First-principles data

* NiAu2Sn2 (space group I41/amd): r²SCAN Vzz at the Au nucleus 6.06 ×10²¹ V/m², asymmetry parameter of the electric field gradient at Au 0.81
* hexagonal Mg-Rh-Ir-In compound Mg₃RhIr₂In₃ (space group P6̄2m): r²SCAN Vzz at the Ir nucleus -1.02 ×10²¹ V/m², asymmetry parameter of the electric field gradient at Ir 0.00
* monoclinic strontium cobalt tantalum oxide (Sr₂CoTaO₆) (space group C2/m): r²SCAN+U Vzz at the Ta nucleus 0.015 ×10²¹ V/m²
* CaAuGa4 (space group Cmcm): r²SCAN Vzz at the Au nucleus 4.62 ×10²¹ V/m², asymmetry parameter of the electric field gradient at Au 0.09
* monoclinic Y₄ZnPTe₂ (space group P2/m): r²SCAN+rVV10 Vzz at the Zn nucleus -5.17 ×10²¹ V/m², asymmetry parameter of the electric field gradient at Zn 0.13, absolute value of the nuclear quadrupole coupling constant of zinc 15.2 MHz, highest zero-field quadrupole resonance frequency of the Zn nuclei 4.56 MHz, Vzz at the P nucleus 0.48 ×10²¹ V/m², asymmetry parameter of the electric field gradient at P 0.30
* rhombohedral Hf-Au-Zn compound HfAu₄Zn₂ (space group R3̄m): r²SCAN Vzz at the Hf nucleus -15.5 ×10²¹ V/m², absolute value of the nuclear quadrupole coupling constant of hafnium 1265 MHz, highest zero-field quadrupole resonance frequency of the Hf nuclei 271 MHz
* monoclinic La-Ir-Ag compound La₈IrAg₂ (space group C2/m): r²SCAN Vzz at the Ir nucleus 39.0 ×10²¹ V/m², asymmetry parameter of the electric field gradient at Ir 0.49, absolute value of the nuclear quadrupole coupling constant of iridium 769 MHz, highest zero-field quadrupole resonance frequency of the Ir nuclei 400 MHz
* orthorhombic Ca-Co-Ga compound Ca₃Co₂Ga₉ (space group Immm): r²SCAN Vzz at the Co nucleus 2.97 ×10²¹ V/m², asymmetry parameter of the electric field gradient at Co 0.13, absolute value of the nuclear quadrupole coupling constant of cobalt 30.1 MHz, highest zero-field quadrupole resonance frequency of the Co nuclei 6.45 MHz
* orthorhombic Sr-Pt-Cu compound Sr₂PtCu₃ (space group Pmm2): r²SCAN Vzz at the Pt nucleus 17.0 ×10²¹ V/m², asymmetry parameter of the electric field gradient at Pt 0.01
* trigonal strontium mercury nickel fluoride (SrHgNiF₆) (space group P3̄1c): r²SCAN+U Vzz at the Hg nucleus 12.3 ×10²¹ V/m², asymmetry parameter of the electric field gradient at Hg 0.00
* hexagonal rubidium indium sulfide (Rb₆InS₄) (space group P6₃mc): r²SCAN+rVV10 Vzz at the In nucleus 1.56 ×10²¹ V/m², asymmetry parameter of the electric field gradient at In 0.02, absolute value of the nuclear quadrupole coupling constant of indium 29.1 MHz, highest zero-field quadrupole resonance frequency of the In nuclei 4.85 MHz
* tetragonal Hf-Fe-Au compound Hf₂FeAu (space group P4/mmm): r²SCAN Vzz at the Hf nucleus 2.57 ×10²¹ V/m², absolute value of the nuclear quadrupole coupling constant of hafnium 210 MHz, highest zero-field quadrupole resonance frequency of the Hf nuclei 44.9 MHz
* trigonal lanthanum magnesium platinum silicide (LaMgPt₂Si₂) (space group P3̄m1): r²SCAN Vzz at the Pt nucleus 19.6 ×10²¹ V/m², asymmetry parameter of the electric field gradient at Pt 0.00
* triclinic samarium gold oxide (Sm₃AuO₆) (space group P1̄): r²SCAN Vzz at the Au nucleus 14.1 ×10²¹ V/m², asymmetry parameter of the electric field gradient at Au 0.47, absolute value of the nuclear quadrupole coupling constant of gold 187 MHz, highest zero-field quadrupole resonance frequency of the Au nuclei 96.8 MHz
* orthorhombic Y₂Fe₂RhIr₂B₄ (space group Fmmm): r²SCAN Vzz at the Ir nucleus 24.0 ×10²¹ V/m², asymmetry parameter of the electric field gradient at Ir 0.88, absolute value of the nuclear quadrupole coupling constant of iridium 474 MHz, highest zero-field quadrupole resonance frequency of the Ir nuclei 266 MHz
* tetragonal Ba-Sr-Ca-Rh compound BaSrCa₂Rh (space group P4/mmm): r²SCAN Vzz at the Rh nucleus 0.14 ×10²¹ V/m²
* BaHg4 (space group I4/mmm): r²SCAN Vzz at the Hg nucleus 13.7 ×10²¹ V/m², asymmetry parameter of the electric field gradient at Hg 0.61
* hexagonal Sr-Pt-In compound SrPt₃In₂ (space group P6/mmm): r²SCAN Vzz at the Pt nucleus -10.7 ×10²¹ V/m², asymmetry parameter of the electric field gradient at Pt 0.09
* monoclinic Mg-Au compound Mg₅Au₂ (space group C2/c): r²SCAN Vzz at the Au nucleus -11.3 ×10²¹ V/m², asymmetry parameter of the electric field gradient at Au 0.37, absolute value of the nuclear quadrupole coupling constant of gold 149 MHz, highest zero-field quadrupole resonance frequency of the Au nuclei 76.3 MHz
* orthorhombic Sr-In-Sn compound Sr₄In₃Sn (space group Pmm2): r²SCAN Vzz at the Sn nucleus -11.3 ×10²¹ V/m², asymmetry parameter of the electric field gradient at Sn 0.75
* monoclinic calcium iridium antimonide (Ca₂Ir₂Sb) (space group C2/c): r²SCAN Vzz at the Ir nucleus -22.3 ×10²¹ V/m², asymmetry parameter of the electric field gradient at Ir 0.67
* tetragonal strontium iridium indium nitride (Sr₂IrInN) (space group P4/mmm): r²SCAN Vzz at the Ir nucleus -48.4 ×10²¹ V/m², asymmetry parameter of the electric field gradient at Ir 0.00
* rhombohedral rubidium sodium gold phosphide (RbNa₂Au₃P₂) (space group R3̄m): r²SCAN Vzz at the Au nucleus -47.4 ×10²¹ V/m², asymmetry parameter of the electric field gradient at Au 0.03, absolute value of the nuclear quadrupole coupling constant of gold 627 MHz, highest zero-field quadrupole resonance frequency of the Au nuclei 313 MHz
* rhombohedral barium palladium gold silicide (Ba₂PdAu₆Si) (space group R3̄m): r²SCAN Vzz at the Au nucleus -30.1 ×10²¹ V/m², asymmetry parameter of the electric field gradient at Au 0.06, absolute value of the nuclear quadrupole coupling constant of gold 398 MHz, highest zero-field quadrupole resonance frequency of the Au nuclei 199 MHz